First-principles data

| formula | space group | theory | static refractive index n(0) | clamped-ion dielectric permittivity ε(∞) | real refractive index (589 nm) | optical birefringence (λ → ∞) | optical anisotropy Δn (589 nm) | Vd | expt. |
|---|---|---|---|---|---|---|---|---|---|
| eveite (Mn₂AsO₅H) | - | r²SCAN+U shifted to the HSE06 gap | 1.72 | 2.97 | 1.75 | 0.018 | 0.020 | 33 | refractive index = 1.715 (eveite, at 589 nm, orthorhombic crystal), size of the birefringence = 0.032 (eveite, at 589 nm) |
| PaTlOBr₄ | C2/m | r²SCAN+rVV10 shifted to the HSE06 gap | 2.05 | 4.19 | 2.12 | 0.132 | 0.162 | 19 | - |